First-principles data

PBE0-D3(BJ)//ωB97X-D3(BJ) gives the gas-phase dissociation SeS2 → SeS + S (remark: not checked against measurements) a bond cleavage energy at 0 K of 2.41 eV.

PBE0-D3(BJ)//ωB97X-D3(BJ) gives IrOCl2 → IrCl2 + O (gas phase) (remark: not checked against measurements) a bond cleavage energy at 0 K of 4.23 eV.

r2SCAN-D4//ωB97X-D3(BJ) gives CClI → CCl + I (gas phase) (remark: not checked against measurements) a bond cleavage energy at 0 K of 2.02 eV.

r2SCAN-D4//ωB97X-D3(BJ) gives RuI4 → RuI3 + I (gas phase) (remark: not checked against measurements; includes a large, rough spin-orbit shift) a bond cleavage energy at 0 K of 1.85 eV.

CCSD(T)//ωB97X-D3(BJ) gives the gas-phase dissociation Hf(NEtMe) → Hf + NEtMe (remark: not checked against measurements; an atom's spin-orbit lowering may be too small) a bond cleavage energy at 0 K of 3.99 eV.

B2GP-PLYP-D3(BJ)//ωB97X-D3(BJ) gives the reaction (SiF3)2O(g) → SiF3O(g) + SiF3(g) (parent molecule: hexafluorodisiloxane) (remark: not checked against measurements) a bond cleavage energy at 0 K of 6.44 eV.

r2SCAN-D4//ωB97X-D3(BJ) gives the gas-phase dissociation TiCpF3 → TiCpF2 + F (remark: not checked against measurements) a bond cleavage energy at 0 K of 5.62 eV.

CCSD(T)//ωB97X-D3(BJ) predicts that Sc–OH bond cleavage in gas-phase Sc(OH) (remark: not checked against measurements) has a bond cleavage energy at 0 K of 5.11 eV.

B2GP-PLYP-D3(BJ)//ωB97X-D3(BJ) predicts that the reaction BCl(AsH3)(g) → BCl(g) + AsH3(g) (remark: not checked against measurements; the neutral has a lower form) has a bond cleavage energy at 0 K of 0.05 eV.

B2GP-PLYP-D3(BJ)//ωB97X-D3(BJ) predicts that the gas-phase dissociation Sn(iPr)(NMe2)3 → Sn(iPr)(NMe2)2 + NMe2 (remark: not checked against measurements) has a bond cleavage energy at 0 K of 2.53 eV.

ωB97M-V//ωB97X-D3(BJ) predicts that AlHFCl → AlHF + Cl (gas phase) (remark: not checked against measurements) has a bond cleavage energy at 0 K of 5.16 eV.

B2GP-PLYP-D3(BJ)//ωB97X-D3(BJ) gives the gas-phase dissociation LuMe2 → LuMe + CH3 (remark: not checked against measurements) a bond cleavage energy at 0 K of 2.00 eV.

PBE0-D3(BJ)//ωB97X-D3(BJ) gives SiClBr2 → SiClBr + Br (gas phase) (remark: not checked against measurements) a bond cleavage energy at 0 K of 2.35 eV.

B2GP-PLYP-D3(BJ)//ωB97X-D3(BJ) predicts that the reaction C2H3(g) → CH2(g) + CH(g) (parent molecule: vinyl radical) (remark: not checked against measurements) has a bond cleavage energy at 0 K of 7.01 eV.

CCSD(T)//ωB97X-D3(BJ) gives ZrH2Cl → ZrHCl + H (gas phase) (remark: not checked against measurements; a structure keeps a stray imaginary mode) a bond cleavage energy at 0 K of 3.17 eV.

B2GP-PLYP-D3(BJ)//ωB97X-D3(BJ) predicts that C2HF5 → CF3CHF + F (gas phase) (parent molecule: pentafluoroethane) (remark: not checked against measurements) has a bond cleavage energy at 0 K of 4.93 eV.